First-principles data

PdBr₂ (palladium bromide) (C2/c), T = 600 K; r2SCAN+rVV10; lattice thermal conductivity κL of an individual 100 nm crystallite along the a axis: 0.35 W m⁻¹ K⁻¹; intragrain lattice thermal conductivity along b for a grain size of 100 nm: 0.31 W m⁻¹ K⁻¹; lattice thermal conductivity κL of an individual 100 nm crystallite along the c axis: 1.7 W m⁻¹ K⁻¹
Ca₂CdAs₂ (calcium cadmium arsenide) (Cmc2₁), T = 600 K; r2SCAN+rVV10; lattice thermal conductivity κL of an individual 100 nm crystallite along the a axis: 1.1 W m⁻¹ K⁻¹; intragrain lattice thermal conductivity along b for a grain size of 100 nm: 0.69 W m⁻¹ K⁻¹; lattice thermal conductivity κL of an individual 100 nm crystallite along the c axis: 0.78 W m⁻¹ K⁻¹
Fr₃Fe₂Cl₉ (francium iron chloride) (P6₃/mmc), T = 300 K; r2SCAN+U+rVV10; lattice thermal conductivity κL of an individual 100 nm crystallite along the a axis: 0.51 W m⁻¹ K⁻¹; intragrain lattice thermal conductivity along b for a grain size of 100 nm: 0.51 W m⁻¹ K⁻¹; lattice thermal conductivity κL of an individual 100 nm crystallite along the c axis: 0.44 W m⁻¹ K⁻¹
CaUO4 (R-3m), at 300 K; r2SCAN meta-GGA; lattice thermal conductivity κL of an individual 100 nm crystallite along the a axis: 8.3 W m⁻¹ K⁻¹; intragrain lattice thermal conductivity along b for a grain size of 100 nm: 8.3 W m⁻¹ K⁻¹; lattice thermal conductivity κL of an individual 100 nm crystallite along the c axis: 5.2 W m⁻¹ K⁻¹